DFT results

| formula | symmetry | functional | remark | net magnetic moment [μB per atom] |
|---|---|---|---|---|
| La$_8$Ba | I4/mmm | r²SCAN+rVV10 | - | 0.00 |
| Be$_8$PbAg$_{16}$Ge$_7$O$_{32}$ | I$\bar{4}$ | HSE06 | - | 0.00 |
| TlNi$_{14}$Nb$_4$Sb$_2$ | I4/mmm | r²SCAN | - | 0.00 |
| TiBi$_4$S$_8$ | F$\bar{4}$3m | r²SCAN | - | 0.00 |
| Ir$_5$ULa$_{12}$O$_{36}$ | P$\bar{1}$ | r²SCAN | - | 0.06 |
| LaBaO | P4/nmm | r²SCAN | the magnetic order is undecided | 0.00 |
| Li$_2$La$_6$Y$_2$Si$_6$O$_{26}$ | P$\bar{1}$ | r²SCAN | - | 0.00 |
| BePd$_8$ | Fm$\bar{3}$m | r²SCAN | - | 0.00 |
| Ni$_2$SiO$_4$ (nickel orthosilicate) | Fd$\bar{3}$m | r²SCAN+U+rVV10 | - | 0.00 |
| GaNi$_{14}$Co$_2$Lu$_5$Ca$_5$Si$_3$ | P$\bar{1}$ | r²SCAN | the magnetic order is undecided | 0.00 |
| H$_6$Si$_4$O$_5$ | P321 | r²SCAN+D4 | - | 0.00 |
| FeMgO$_2$ | P2$_1$/c | r²SCAN+U | - | 0.00 |
| RbC8Te | C2/m | r²SCAN+rVV10 | - | 0.00 |
| Ti$_3$Te$_7$ | Pmmn | r²SCAN+D4 | - | 0.00 |
| ZrHf$_4$C$_4$N | C2/m | r²SCAN | - | 0.00 |
| Sc2Mg7Sn | P4/mmm | BEEF-vdW | - | 0.00 |